Computed values

- CsF6MnV (space group #162): DFT-LDA net moment 0.78 μB/atom
- ordered Hg0.5Mg0.5Te (space group #160): DFT (r2SCAN) volume 34.6 Å³/atom
- Ga3MnNi2 (space group #123): DFT (PBEsol) (remark: not the ground state) energy of formation -0.32 eV/atom
- rock-salt BaS (space group Fm-3m), +1.6% biaxial strain in the (111) plane: r2SCAN0 theoretical smallest direct gap 4.107 eV; vs experiment: unstrained BaS (NaCl structure, Fm-3m): smallest direct gap = 3.94 eV (2 K, at X)